Simulation summary

| crystal | symmetry | system | method | remark | result |
|---|---|---|---|---|---|
| ZrSi2 (zirconium silicide) | #63 | Zn_Si defect, most favorable crystallographically distinct site, rich conditions limited only by the pure elements or spontaneous vacancies, no other intermetallics or compounds included | PBEsol on r2SCAN geometries | not checked against measurements | Zn impurity formation energy in the Zr-rich limit, referenced to bulk Zn -0.87 eV; Zn impurity formation energy in the Si-rich limit, referenced to bulk Zn 0.27 eV |
| IrO2 | P42/mnm | Ta on Ir's site, rich limits set by the pure elements or spontaneous vacancies, ignoring other compounds | optB86b-vdW on r2SCAN geometries | not checked against measurements | Ta impurity formation energy in the Ir-rich limit, referenced to bulk Ta -5.91 eV; Ta impurity formation energy in the O-rich limit, referenced to bulk Ta -8.75 eV |
| HfC (hafnium carbide) | #225 | Cd_Hf defect | optB86b-vdW on r2SCAN geometries | not checked against measurements | Cd impurity formation energy, referenced to bulk Cd and bulk Hf 7.20 eV |
| Nb4N3 | I4/mmm | V on Nb's site, the lowest of the inequivalent sites | RPBE on r2SCAN geometries | not checked against measurements | V impurity formation energy, referenced to bulk V and bulk Nb 0.24 eV |
| TiTaN2 (titanium tantalum nitride) | #141 | Ge_i defect, ordered alloy | r2SCAN | not checked against measurements; it pushes an atom of N off its site | dissolution energy of Ge, referenced to bulk Ge 8.97 eV |
| TiSi2 (titanium silicide) | #63 | Cr_Ti defect, chemical potentials bounded by the elemental phases or spontaneous vacancy formation, competing compounds not considered | r2SCAN | not checked against measurements | Cr impurity formation energy in the Ti-rich limit, referenced to bulk Cr 1.87 eV; Cr impurity formation energy in the Si-rich limit, referenced to bulk Cr 0.46 eV |
| Ni3Si (nickel silicide) | #221 | Be_i defect | RPBE on r2SCAN geometries | not checked against measurements | dissolution energy of Be, referenced to bulk Be 1.94 eV |
| Ta2N (tantalum nitride) | #162 | Ca_Ta defect | r2SCAN | not checked against measurements | Ca impurity formation energy, referenced to bulk Ca and bulk Ta 1.49 eV |
| HfN (hafnium nitride) | #225 | Sn_Hf defect, chemical potentials bounded by the elemental phases or spontaneous vacancy formation, competing compounds not considered | PBEsol on r2SCAN geometries | not checked against measurements | Sn impurity formation energy in the Hf-rich limit, referenced to bulk Sn 6.13 eV; Sn impurity formation energy in the N-rich limit, referenced to bulk Sn 4.23 eV |
| V2AlC (vanadium aluminum carbide) | #194 | Os_i defect | optB86b-vdW on r2SCAN geometries | not checked against measurements | dissolution energy of Os, referenced to bulk Os 3.27 eV |
| V2N (vanadium nitride) | #162 | B bound to the V vacancy, 1 N around B, vacancy creation plus B insertion, α-boron and elemental V reservoirs | RPBE on rescaled r2SCAN geometries | not checked against measurements | solution energy without ZPE correction 2.84 eV |
| Al | #225 | Ar_i defect, most stable site: Ar substituting for Al with the Al atom pushed out, Ar with 15 Al neighbours, Al atoms relaxed off their lattice sites, relative to gaseous Ar | r2SCAN | not checked against measurements; the small cell strains the interstitial, raising its energy | solution energy without ZPE correction 8.39 eV; ZPE-corrected solution energy 8.43 eV |
| intermetallic RuTi | #221 | Cr_Ru defect | RPBE on r2SCAN geometries | not checked against measurements | Cr impurity formation energy, referenced to bulk Cr and bulk Ru 1.17 eV |
| intermetallic Ni2Al3 | #164 | Ge_Ni defect | PBEsol on r2SCAN geometries | not checked against measurements | Ge impurity formation energy, referenced to bulk Ge and bulk Ni 1.94 eV |
| HfB2 (hafnium boride) | #191 | Mg_Hf defect | optB86b-vdW on r2SCAN geometries | not checked against measurements; may not be converged with the cell's size | Mg impurity formation energy, referenced to bulk Mg and bulk Hf 2.60 eV |
| glassy Hf2Si2O5N2 | - | one H2O molecule, lowest-energy site in one cell, centered 2.21 Å from the nearest atom of the pristine glass, shortest contact H–O 1.48 Å | rev-vdW-DF2 on r2SCAN+rVV10 geometries | not checked against measurements; a learned potential made the glass; for the intact gas, which may also react with the glass | incorporation energy relative to the isolated gas species (negative if bound) -1.09 eV |
| added La atom in a-Zr2Al2O7 | - | charge +3, Fermi level at the gap centre, ⟨lowest-energy site⟩ averaged over the simulation cells | DD-PBE0 on r2SCAN geometries | not checked against measurements; a learned potential made the glass | E_sol (ref. free La atom) -9.05 eV |
| intermetallic IrAl | #221 | Y_Al defect | optB86b-vdW on r2SCAN geometries | not checked against measurements | Y impurity formation energy, referenced to bulk Y and bulk Al 1.35 eV |
| IrSi (iridium silicide) | #62 | Rh_i defect | r2SCAN | not checked against measurements; it pushes an atom of Ir off its site | dissolution energy of Rh, referenced to bulk Rh 1.81 eV |
| intermetallic CoAl | #221 | P bound to the Al vacancy, P adjacent to 8 Co and 6 Al, including the cost of creating the vacancy, PH3 as P source with H2 as by-product, elemental reservoir for the removed Al | PBEsol on rescaled r2SCAN geometries | not checked against measurements; run without spin, though r2SCAN would give the crystal moments | solution energy without ZPE correction 0.44 eV; solution energy with zero-point vibrational energy (ZPVE) evaluated at the r2SCAN level 0.26 eV |
| Ni2Si (nickel silicide) | #62 | Pt_Ni defect, most favorable crystallographically distinct site, rich conditions limited only by the pure elements or spontaneous vacancies, no other intermetallics or compounds included | RPBE on r2SCAN geometries | not checked against measurements | Pt impurity formation energy in the Ni-rich limit, referenced to bulk Pt 0.05 eV; Pt impurity formation energy in the Si-rich limit, referenced to bulk Pt -0.72 eV |
| extra Ta atom in organosilicate glass (SiCOH) with CH2 as a quarter of its bridges | - | charge 0 e, most stable site in each amorphous cell, cell-averaged | HSE06 on r2SCAN geometries | not checked against measurements; the glass is a bond-switching model | E_sol (ref. free Ta atom) -3.65 eV |
| VN (vanadium nitride) | #187 | Na_V defect | r2SCAN | not checked against measurements; a structure wasn't relaxed in its final electronic state | Na impurity formation energy, referenced to bulk Na and bulk V 5.21 eV |
| NbC | Fm-3m | La on Nb's site, rich limits set by the pure elements or spontaneous vacancies, ignoring other compounds | optB86b-vdW on r2SCAN geometries | not checked against measurements; may not be converged with the cell's size | La impurity formation energy in the Nb-rich limit, referenced to bulk La 2.73 eV; La impurity formation energy in the C-rich limit, referenced to bulk La 2.60 eV |